Simulation summary

At the HSE06 hybrid DFT level, I on Se's site in rock-salt PbSe in Fm-3m shows a shortest I–Pb bond length, q = +1 of 3.29 Å and an I dopant offset from the lattice site at q = +1 of 0.00 Å.